[a fit to the RPA's screening (on r2SCAN's bands)] orthorhombic NbAgK₂S₄ (Fddd, orthorhombic): inverse range of the screening = 1.22 Å⁻¹